Si-Ce co-doped m-HfO<sub>2</sub> (P21/c), 3.12 cat% Si and 3.12 cat% Ce, relaxed lattice parameters and positions (zero stress), one Hf<sub>30</sub>SiCeO<sub>64</sub> SQS, no configurational averaging; r2SCAN+rVV10; effective coordination number (ECN) of O: 3.3; average bond length of O: 2.107 Å
reaction Rh(acac)(cod)* + O* → Rh(acac)* + cyclo[CH(O)CH2CH2CHCHCH2CH2CH]* on Rh(111) precovered with 7.6 O per nm², 1.57 nm² cell, acac: acetylacetonate, cod: 1,5-cyclooctadiene; harmonic transition-state theory on r2SCAN+rVV10//rev-vdW-DF2 (remark: the same calculation in rev-vdW-DF2 missed its lab check on clean surfaces' barriers; the layer rearranges into a higher form than its reference, and a lower one may exist; the layer has a lower arrangement that the search missed; the barrier may be too high, as the path starts above the reactants' lowest state; the search may have missed a lower arrangement of the layer; the barrier may be too low, as DFT didn't follow the whole path; DFT didn't follow the whole path; the slab's lower magnetic state isn't used; may be too fast, as any rise to the separated fragments isn't counted); base-10 logarithm of the per-site forward rate constant in s⁻¹ at 200 °C and unit coverages: -29.5; base-10 logarithm of the per-site forward rate constant in s⁻¹ at 300 °C and unit coverages: -22.3; base-10 logarithm of the per-site forward rate constant in s⁻¹ at 400 °C and unit coverages: -17.3
Ru(0001) surface with a 1/4 ML p(2×2) oxygen adlayer in hcp hollow sites, Cl atom (bonded to W; one of 2 alike) of intact adsorbed WCl5, at a coverage of 0.99/nm²; PBEsol ΔSCF on r2SCAN+rVV10 geometries (remark: its lab check passed, but had no case like this); BE(Cl 2p3/2) relative to the Fermi edge with single-line experimental calibration: 197.64 eV
m-HfO<sub>2</sub>(001) between two Ti<sub>3</sub>AlC(001) contacts, Hf atom (bonded to 5 O at 1.95 to 2.43 Å; 4.1 Å from the defect's centre; 2.7 Å into the monoclinic HfO2(001) from the electrode's outer plane) at a Ti vacancy (in the electrode's outer plane) in a stack; r2SCAN meta-GGA (remark: one small model of the interface; atoms move off their sites; the stack's own moments are left out); Bader charge on Hf in the ground state: 2.33 e; change in the atom's electron count on creating its core hole, for bands within about 1 eV of the Fermi level: 0.62
first transition state in the aqueous oxidation of the Ge-Si bond of GeH2(OH)-SiH3 (a cluster model of SiGe) by H2O2 with HCl, 3 further explicit waters, etchant at 1 mol/L, its parts already together, multistep oxidation; at this point: Si-O forms and H transfer; B3LYP-D4/C-PCM; Ge(central)–Si(leaving) bond length: 2.540 Å; imaginary-mode frequency ν<sub>i</sub> (magnitude): 535 cm⁻¹
β-gallium oxide, iron at an interstitial site, charge state +3, 5 unpaired electrons, free-carrier scattering neglected, defect concentration 1 × 10²⁰ cm⁻³; r2SCAN + T-matrix and Boltzmann transport (remark: this method missed its lab check on dopants that give free carriers; the defect's scattering is probably a little low; leaves out scattering by the defect's spin or reorientation); mode-averaged phonon-defect scattering rate at 1.5 THz with only the interatomic force constants (IFCs) perturbed: 20 ns⁻¹; mode-averaged phonon-defect scattering rate at 2 THz with only the interatomic force constants (IFCs) perturbed: 140 ns⁻¹; mode-averaged phonon-defect scattering rate at 3 THz with only the interatomic force constants (IFCs) perturbed: 210 ns⁻¹; mode-averaged phonon-defect scattering rate at 4 THz with only the interatomic force constants (IFCs) perturbed: 160 ns⁻¹; mode-averaged phonon-defect scattering rate at 6 THz with only the interatomic force constants (IFCs) perturbed: 180 ns⁻¹
planar-constrained hexagonal h-AlN with 8.33% of the cations replaced by Ca and 8.33% by Ti, pinned to the wurtzite polymorph's (0001) surface mesh, biaxial in-plane strain of -3%, cation disorder from a single Al<sub>40</sub>Ca<sub>4</sub>Ti<sub>4</sub>N<sub>48</sub> SQS; r2SCAN+rVV10; mean q<sub>B</sub>(Al): 2.51 e; mean q<sub>B</sub>(Ca): 1.34 e; mean q<sub>B</sub>(Ti): 2.05 e; mean q<sub>B</sub>(N): -2.38 e
manganese at the symmetric [-111] tilt boundary Σ7 (321) of fcc copper, solute coverage 1.05 atoms/nm²; RPBE (remark: the same calculation in r2SCAN missed its lab check); impurity segregation energy at its preferred segregation site, relative to its preferred site in bulk copper (negative if bound): -0.24 eV
ordered Hf<sub>0.5</sub>Zr<sub>0.5</sub>O<sub>2</sub> in P2<sub>1</sub>, zinc incorporated on the zirconium sublattice, alloy with ordered site occupancies; r2SCAN with HSE06 band edges (remark: a further charge may be stable); maximum stable charge state: 0.00 e; lowest stable charge state: -2 e
cubic Y2O3 in Ia-3, Cu on Y's site, on the Y site with 6 O neighbours at a mean 2.28 Å, net spin 2 μB at charge 0 and 1 μB at charge -1, in a metastable form at charge -1; DD-r2SCAN (remark: the host also self-traps holes; from an extrapolated curve; such barriers missed their lab check, and real ones can be far lower); classical hole trapping barrier from configuration-coordinate potential energy curves, defect charge -1 before capture: 0.29 eV
the reaction Cu(dmap)2* → Cu(CH3N(CH3)CH2CH(CH2)O)(dmap)* + H* on Al-terminated θ-CuAl2(001) precovered with 2.7 CH3CH(CH2)CH3 per nm², 1.83 nm² cell, dmap: 1-dimethylamino-2-propoxide; rev-vdW-DF2 (remark: this method missed its lab check on clean surfaces' barriers; the surface itself rearranges; the layer rearranges into a higher form than its reference, and a lower one may exist; the search may have missed a lower arrangement of the layer; it binds differently on the clean surface); difference in gas-referenced transition-state energy between the covered and clean surfaces (covered − clean): 0.69 eV
ordered Ga<sub>0.125</sub>Al<sub>0.875</sub>N in Cm, manganese incorporated on the aluminum sublattice, ordered alloy, Wyckoff position 4b, coordinated by 4 N at an average distance of 1.89 Å; DD-RSH-CAM; nearest-neighbor Mn-N distance (charge state +2): 1.86 Å; Δr(Mn) from the lattice site, q = +2: 0.02 Å; nearest-neighbor Mn-N distance (charge state +1): 1.91 Å; Δr(Mn) from the lattice site, q = +1: 0.05 Å; nearest-neighbor Mn-N distance (charge state 0): 1.92 Å; Δr(Mn) from the lattice site, q = 0: 0.02 Å
the reaction cyclo[C(CH3)(SiCl)CHCHCHCH]* → cyclo[C(CH3)(Si)CHCHCHCH]* + Cl* on Si-terminated ZrSi2(021) (axes c < a < b); optB88-vdW//rev-vdW-DF2 (remark: the same calculation in rev-vdW-DF2 missed its lab check); energy barrier for the surface reaction from the adsorbed initial state: 0.28 eV
ZnS:Mg (33.3 cat%), layered hexagonal structure with the layers fixed flat, relaxed lattice parameters and positions (zero stress), one Zn<sub>32</sub>Mg<sub>16</sub>S<sub>48</sub> SQS, no configurational averaging; r2SCAN+rVV10; mean q<sub>B</sub>(Zn): 1.01 e; mean q<sub>B</sub>(Mg): 1.69 e; mean q<sub>B</sub>(S): -1.24 e
4H-silicon carbide, vacant silicon site adjacent to hydrogen at an interstitial site, hexagonal Si site, spin moment 2 μB in charge state -1 and 1 μB in charge state -2, metastable in charge state -2; r2SCAN meta-GGA (remark: the spin is unsure; such values missed their lab check); FWHM at 0 K of the luminescence from hole capture by a centre of charge -2: 0.36 eV
sapphire (alumina), carbon incorporated on the aluminum sublattice adjacent to fluorine incorporated on the oxygen sublattice, charge +3, spin 1/2, about C1 symmetry, nucleus: Al with 6 O at 1.83 to 2.00 Å, 1.88 Å from the atom with the most spin; DD-PBE0 on HSE06 geometries (remark: the isotropic part lacks core polarization); isotropic component of the aluminum-27 hyperfine interaction: -25.8 MHz; b(²⁷Al) = (A<sub>∥</sub> − A<sub>iso</sub>)/2: 1.11 MHz
AsH<sub>3</sub>(ads) on clean Ta(110), coverage 0.81 per nm², reacted: split into As (on Ta) and 3 × H (on Ta), 3 As-H bonds opened; r2SCAN+rVV10 (remark: this method missed its lab check); E<sub>ads</sub> for reactive adsorption from the gas phase (negative if exothermic): -6.41 eV
the aqueous cleavage of the Si-C bond of SiF3-C6H5 (a cluster model of a low-k film, as made or after a plasma) by acid hydrolysis with H3O⁺, 3 further explicit waters, etchant at 1 mol/L, an alternative to the lowest path found, associative path; r2SCAN-D4/SMD//B3LYP-D4 (remark: this method missed its lab check; probably too high, as the hydronium must stay beside the bond); Gibbs energy of activation at 25 °C taken as the largest increase from the reactants or any preceding minimum: 130.4 kJ/mol
Si(100)-(2×1), with one H on each dimer atom, band of the C-H stretch of CH bonded to two C and Hf (8 modes per cell) at the reacting site after the step Si-H* + Hf(MeCp)2Me(OMe) → Si-Hf(MeCp)2(OMe)* + CH4, 1.2 nm² cell; r2SCAN+rVV10 (remark: the product may have lower forms); bond length averaged over the stretching bonds: 1.081 Å; bond-projected interatomic force constant in Cartesian coordinates: 33.4 eV/Å²
Ge(100)-(2×1), with one H on each dimer atom, etch step (*Ge)2(*GeH)GeBr + HBr(g) → (*Ge)(*GeH)GeBr2 + *GeH (HBr breaking the Ge-Ge back bond), 1.28 nm² cell; r2SCAN+rVV10; change in outward dipole moment per cell after the reaction step and removal of any gaseous product, relative to the surface before the step: -0.16 e Å
OH2 on Se's site in free-standing monolayer 2H-WSe2; HSE06 hybrid DFT (remark: the same atoms are lower as another defect; a lower bound, as the guest's own compounds aren't counted; not checked against measurements); E<sub>f</sub>(q=0) under W-rich conditions with O and H from O<sub>2</sub> and H<sub>2</sub> gas, respectively: -0.55 eV; E<sub>f</sub>(q=0) under Se-rich conditions with O and H from O<sub>2</sub> and H<sub>2</sub> gas, respectively: 0.42 eV
first transition state in the aqueous oxidation of the Si-P bond of SiH2(OH)-PH2 (a cluster model of phosphorus-doped silicon) by peracetic acid with HF, 3 further explicit waters, etchant at 1 mol/L, its parts already together, multistep oxidation; at this point: Si-O forms and H transfer; ωB97M-V/SMD//B3LYP-D4; Wiberg bond order (WBO) of the silicon–phosphorus bond to the leaving group: 0.96; charge of the central Si in Knizia's intrinsic atomic orbital scheme: 0.98 e; charge of the departing P atom in the intrinsic atomic orbital basis: -0.17 e; bond order (Wiberg) of the nascent Si–O bond: 0.31
amorphous multicomponent oxide with In, Ga and Zn cations in a mole ratio of 3:1:2, Zn atom (bonded to 4 O; 3.98 Å from the defect) at interstitial H (charge -1; as a hydroxyl; nearest metals Zn at 2.6 Å, In at 2.8 Å, Ga at 2.8 Å, In at 2.8 Å and Zn at 2.9 Å); LAK on r2SCAN geometries (remark: such values missed their lab check; a learned potential made the glass; it may ionize in a larger cell; metals trap two of the electrons, and in HSE06 such forms are almost never as stable as charge +1); ⁶⁷Zn quadrupole coupling constant (C_Q): 19.9 MHz
gaseous SiCl2(NMe2)2, name: dichlorobis(dimethylamino)silane; CCSD(T)//ωB97X-D3(BJ) (remark: not checked against measurements; the ion is at best metastable; a dipole-bound anion wouldn't show in this basis); adiabatic EA: -0.29 eV
amorphous Ga-Zn mixed oxide with a molar Ga-to-Zn ratio of 2:1, O atom (bonded to 2 Ga and 1 Zn; 3.80 Å from the defect) at an O vacancy with two H 3.4 and 5.8 Å away (charge +2; as one H on metal and a hydroxyl; the missing O was bonded to 2 Ga and 1 Zn; the metals nearest to the vacant site are Ga at 1.7 Å, Ga at 2.0 Å, Zn at 2.2 Å, Ga at 3.3 Å and Zn at 3.4 Å); LAK on r2SCAN geometries (remark: such values missed their lab check; a learned potential made the glass; includes a lasting rearrangement of the glass); ¹⁷O NMR quadrupolar coupling parameter C_Q: 5.33 MHz
aqueous cleavage of the Si-Si bond of Si(OH)3-SiH2CH3 (a cluster model of carbon-doped silicon) by F⁻, associative attack at 1 molar etchant, with 3 more water molecules included explicitly; ωB97M-V/C-PCM//B3LYP-D4 (remark: this method missed its lab check); Gibbs energy of activation at 25 °C taken as the largest increase from the reactants or any preceding minimum: 64.6 kJ/mol; lg(k/s⁻¹) per bond from Eyring theory at 25 °C and c(etchant) = 1 mol/L: 1.5
amorphous In-Ga-Zn oxide (In:Ga:Zn = 3:2:1), In atom (neighbours O at 2.05, 2.22, 2.24, 2.38 and 2.42 Å; H at 1.80 Å; nearest metal Zn at 2.86 Å; 1.8 Å from the defect) at interstitial H (charge -1; as H on metal; nearest metals In at 1.8 Å, Ga at 2.4 Å, Ga at 2.9 Å, In at 2.9 Å and Zn at 3.0 Å); LAK ΔSCF on r2SCAN geometries (remark: not checked against measurements; a learned potential made the glass; usually not the lowest form at this charge; without the cell's charged background, about 0.2 eV higher per unit of positive charge); E<sub>B</sub>(In 3d) − ⟨E<sub>B</sub>(In 3d, defect-free film)⟩: 0.07 eV
amorphous In-Ga oxide (In:Ga = 1:2), O atom (bonded to 1 In and 2 Ga; 3.00 Å from the defect) at interstitial H (charge -1; as a hydroxyl; nearest metals Ga at 2.5 Å, In at 2.7 Å, Ga at 2.8 Å, Ga at 3.0 Å and In at 3.1 Å); r2SCAN meta-GGA (remark: such values missed their lab check; a learned potential made the glass; metals trap two of the electrons, and in HSE06 such forms are almost never as stable as charge +1); ¹⁷O NMR quadrupolar coupling parameter C_Q: 5.26 MHz; EFG asymmetry parameter η: 0.44
rearranged form of hydroxylated tetragonal SrTiO3(001), SrO-ended, with OH that bridge two Sr and lattice OH, after adsorbing 6.6 HCl per nm², removal of one surface atom as SrCl2(g), 1.21 nm² cell; r2SCAN+rVV10 (remark: not checked against measurements; a rebuilt layer, which a real surface needn't reach; an upper bound); removal energy at the easiest site found, with any ligands taken from the surface: 3.87 eV
(101) surface of α-cristobalite SiO<sub>2</sub> with 4.9 Q³ silanols per nm², reaction O-H* + SnI4 → O-SnI3* + HI (first ligand exchange), 1.63 nm² supercell; transition-state theory on HSE06-D3(BJ)//r2SCAN+rVV10 with a ωB97M-V cluster correction (remark: r2SCAN+rVV10 missed its lab check on barriers); common logarithm of the reaction rate in s⁻¹ per open site under 1 Torr of reactant gas at 100 °C: -6.7; common logarithm of the reaction rate in s⁻¹ per open site under 1 Torr of reactant gas at 200 °C: -5.5; common logarithm of the reaction rate in s⁻¹ per open site under 1 Torr of reactant gas at 300 °C: -4.8; common logarithm of the reaction rate in s⁻¹ per open site under 1 Torr of reactant gas at 400 °C: -4.3; base-10 logarithm of the forward reaction rate constant (s⁻¹) from the adsorbed complex at 100 °C: -5.7; base-10 logarithm of the forward reaction rate constant (s⁻¹) from the adsorbed complex at 200 °C: -2.1
Zr(OH)<sub>3</sub>-NH<sub>2</sub> + H<sub>3</sub>PO<sub>4</sub> reaction in water (Zr–N cleavage, cluster model of an oxidized Zr nitride surface), plus 3 explicit H2O, etchant conc. 1 M, route beginning with attachment of the incoming group to the metal; r2SCAN-D4/SMD//B3LYP-D4 (remark: this method missed its lab check; includes the metal's uptake of water; the metal may hold too few waters); ΔG of TS1 for Zr-O bond formation at 25 °C with respect to the separate reactants: -95.6 kJ/mol
amorphous In-Ga oxide (In:Ga = 1:5), O atom (bonded to 3 Ga at 1.89 to 1.98 Å), defect-free, quenched sample 3; r2SCAN meta-GGA (remark: such values missed their lab check; a learned potential made the glass); ¹⁷O NMR quadrupolar coupling parameter C_Q: 5.01 MHz; EFG asymmetry parameter η: 0.48